Simulation summary

Compound; Space group; Functional; Energy of mixing ΔE_mix (reference states: LiNbO3 and NaNbO3, both in space group R-3) [meV per atom]
sodium lithium niobium oxide NaLiNb2O6; R3; PBE; 9.091